Computed values

Compound & Symmetry & Functional & Permittivity at 633 nm (ε1) & Permittivity at 633 nm (ε2) \\
\hline
AgIrBr6 & C2/m & r2SCAN+rVV10 & 2.3 & 1.3 \\
MnFe3 & I4/mmm & r2SCAN & -9.6 & 30 \\
Sr2Ga2Ge & C2/m & r2SCAN & 3.1 & 17 \\
TiAgAl6 & P-6m2 & r2SCAN & -4.6 & 35 \\
La4Ga2Ge5 & P2/m & r2SCAN & -0.27 & 20 \\
TiNb2B4 & Immm & r2SCAN & 2.8 & 22 \\
Ba2In4Ga3Al & P-4m2 & r2SCAN & 1.2 & 27 \\
DyNiIn2 & Cmcm & r2SCAN & -0.37 & 19 \\